At the LDA level, a neutral nickel vacancy in KNa2NiO2 (I4/mmm) (30 atoms per supercell) shows a mean density of states in a window of roughly ±0.4 eV centred on E_F of 0.377 states/eV per atom, a spin polarization near E_F of -94.70 %, a total spin magnetic moment of the cell of 5.001 μB and a highest spin moment of any atom of 0.844 μB.
According to GGA-PBEsol, a neutral indium vacancy in RuIn2BiO8 (Cmmm) (24 atoms per supercell) has a mean density of states in a window of roughly ±0.4 eV centred on E_F of 0.304 states/eV per atom, a total spin magnetic moment of the cell of 0.000 μB and a highest spin moment of any atom of 0.000 μB.
At the HSEsol level, a silicon dopant on an aluminum site (7-fold site) in SrCu2Al3 (Cmcm) (1 of 12 replaced) shows a mean density of states in a window of roughly ±0.4 eV centred on E_F of 0.170 states/eV per atom.
According to r²SCAN, P substituting for C (site 1 of 7) in Hf3Ta3NbC7 (I4mm) (14.3% P) has a mean density of states in a window of roughly ±0.4 eV centred on E_F of 0.272 states/eV per atom.
According to GGA-PBEsol, a rhenium dopant on an yttrium site in Y2BiO2 (I4/mmm) (1 of 10 replaced) has a mean density of states in a window of roughly ±0.4 eV centred on E_F of 0.250 states/eV per atom, a spin polarization near E_F of -16.51 %, a total spin magnetic moment of the cell of 0.905 μB and a highest spin moment of any atom of 0.532 μB.
According to vdW-DF-cx, a neutral magnesium vacancy in MgPtAl (Pnma) (24 atoms per supercell) has a mean density of states in a window of roughly ±0.4 eV centred on E_F of 0.362 states/eV per atom.
According to r²SCAN, a bismuth dopant on a molybdenum site in gamma-molybdenum monocarbide (1 of 18 replaced) has a mean density of states in a window of roughly ±0.4 eV centred on E_F of 0.256 states/eV per atom.
According to r²SCAN, IrSn (Cmcm) has a mean density of states in a window of roughly ±0.4 eV centred on E_F of 0.400 states/eV per atom.
According to LDA, Si4C3Ge (Pmn2_1) has a mean density of states in a window of roughly ±0.4 eV centred on E_F of 0.121 states/eV per atom.
At the GGA-PBEsol level, TaNbCo4 (P-6m2) shows a mean density of states in a window of roughly ±0.4 eV centred on E_F of 1.447 states/eV per atom, a spin polarization near E_F of -3.62 % and a highest spin moment of any atom of 0.233 μB.
According to r²SCAN, Sr2MgCu3As4 (C222) has a mean density of states in a window of roughly ±0.4 eV centred on E_F of 0.142 states/eV per atom.
At the r²SCAN level, a silver dopant on a silicon site in Fe5B2Si (I4/mcm) (1 of 4 replaced) shows a mean density of states in a window of roughly ±0.4 eV centred on E_F of 0.496 states/eV per atom, a spin polarization near E_F of -35.28 %, a total spin magnetic moment of the cell of 46.28 μB and a highest spin moment of any atom of 2.643 μB.
According to r²SCAN, an indium dopant on a scandium site (next to 3 Sb, 2 Sc and 3 Te) in Sc10Sb3Te3 (P-62m) (1 of 20 replaced) has a mean density of states in a window of roughly ±0.4 eV centred on E_F of 0.746 states/eV per atom.
According to HSE12s, a lead dopant on a platinum site (11-fold site) in Pt2Ge (P31m) (1 of 18 replaced) has a mean density of states in a window of roughly ±0.4 eV centred on E_F of 0.173 states/eV per atom.
At the BEEF-vdW level, Mg23AuZn4Ga4 (P1) shows a mean density of states in a window of roughly ±0.4 eV centred on E_F of 0.384 states/eV per atom.
According to GGA-PBEsol, a copper dopant on a palladium site in IrRh6Pd (P4/mmm) (1 of 4 replaced) has a mean density of states in a window of roughly ±0.4 eV centred on E_F of 1.265 states/eV per atom.